DFT (r2SCAN) predicts that an O atom (bonded to 1 In, 1 Ga and 2 Zn; 3.31 Å from the defect) at an O vacancy holding one H (charge +1; as H on metal; the missing O was bonded to 1 In and 2 Ga; nearest metals In at 2.0 Å, Ga at 2.7 Å, Ga at 2.9 Å, Zn at 3.2 Å and Zn at 3.3 Å) in amorphous InGaZnO4 of low density (4.75 g/cm³) (remark: such values missed their lab check; a learned potential made the glass; includes a lasting rearrangement of the glass) has a ¹⁷O quadrupolar coupling constant C_Q of -2.21 MHz and a quadrupolar asymmetry of 0.63.